Simulation summary

| Compound | Symmetry | System | Functional | Result |
|---|---|---|---|---|
| (Mo₀.₇₃₈Nb₀.₂₆₂)₂C | P3̄1m | random mixed crystal | DFT (r2SCAN) | average Mo–C nearest-neighbor distance 2.12 Å; average Nb–C nearest-neighbor distance 2.16 Å |
| GaTe0.636Se0.364 | P63/mmc | random alloy | r2SCAN+rVV10 | average Ga–Te nearest-neighbor distance 2.65 Å; average Ga–Se nearest-neighbor distance 2.48 Å |